First-principles data

Task: estimate the PBE result for GeSi4C4Sn (space group Imm2) (+2% biaxial strain parallel to (001)).
Answer: lattice parameter a 3.185 Å, unit cell dimension b 18.40 Å, lattice parameter c 4.593 Å, density 4.340 g/cm3, ⟨d_NN⟩ 2.010 Å and minimum first-shell distance around C 1.888 Å

Q: What does MACE-MPA-0 (machine-learned potential) give for Fe2Co3Ni (space group P3m1)?
A: The lowest ω_opt(Γ) (< 0 if imaginary) is 59.54 cm^-1.

Q: What does PBEsol give for InNbC2 (space group P63mc)?
A: The volume is 15 Å³ per atom.

Task: estimate the SevenNet-0 (machine-learned potential) result for PdP6H12O4 (space group C2/m) (remark: doubtful: it includes the strain energy of another functional's geometry).
Answer: formation energy from the elements -0.5 eV per atom

Q: What does PBE give for the strontium palladium zinc silicide Sr2PdZnSi6 (space group Cm) (P = 10 GPa)?
A: The lattice parameter a is 10.49 Å, the unit cell dimension b is 4.253 Å, the lattice parameter c is 8.422 Å, the density is 4.965 g/cm3, the ⟨d_NN⟩ is 2.547 Å and the minimum first-shell distance around Si is 2.390 Å.

Task: estimate the r2SCAN0 result for Mg2AsI (space group P3m1).
Answer: calculated direct gap E_g,dir 3.509 eV

Task: estimate the rigid-ion Morse (force field) result for GeZrO4 (space group Cmmm) (+2% [010] uniaxial strain, lateral dimensions fixed).
Answer: total energy per atom referenced to zero strain 7.658 meV/atom and uniaxial stress (tension positive) 10.76 GPa

Q: What does r2SCAN give for the Au-Cu-Sn compound Au3Cu3Sn2 (space group P-6m2)?
A: The formation energy from the elements is 0.0 eV per atom.

Q: What does PBE give for the cadmium zinc platinum fluoride CdZnPt2F12 (space group P-1) (-1.5% biaxial strain parallel to (001)) (remark: doubtful)?
A: The m_e* is 2.26 mₑ.

Task: estimate the PBE+U result for the zinc cobalt oxide Zn4Co6O13 (space group Fmm2).
Answer: lattice parameter a 12.04 Å, unit cell dimension b 12.05 Å and lattice parameter c 8.529 Å

Task: estimate the PBE result for Co5Ge2Si3 (space group P4/mmm) (-0.5% biaxial strain in the (001) plane).
Answer: mean density of states in a window of roughly ±0.2 eV centred on E_F 0.584 states/eV per atom, electron spin polarization in an energy window around E_F -23.37 %, maximum local spin moment 0.656 μB, total energy per atom referenced to zero strain 0.386 meV/atom and avg. in-plane stress (+ = tension) -1.040 GPa

In experiments on AlPO4 (P3121), a = 4.943 Å (berlinite (trigonal)) and the density is 2.56 g/cm³ (trigonal, single crystal, 298 K).
Q: What does PBEsol give for berlinite (AlPO4) (space group P3_121)?
A: The lattice parameter a is 4.987 Å, the lattice parameter c is 11.03 Å, the density is 2.557 g/cm3 and the ⟨d_NN⟩ is 1.570 Å.

Task: estimate the revTPSS result for ScNaH2F2 (space group R3m) (remark: doubtful: it includes the strain energy of another functional's geometry).
Answer: formation energy from the elements -1.9 eV per atom

Q: What does MACE-MPA-0 (machine-learned potential) give for the Co-Ag-Pd compound Co2AgPd (space group P-6m2) (-0.8% [1-100] uniaxial strain)?
A: The total energy per atom referenced to zero strain is 0.493 meV/atom and the uniaxial stress (tension positive) is -1.408 GPa.

Q: What does PBE give for In2Ga3P4As (space group Imm2) (-0.8% biaxial strain parallel to (010))?
A: The m_e* is 0.06 mₑ.

Task: estimate the PBEsol result for Hg3S2Se (space group Cm).
Answer: volume 26 Å³ per atom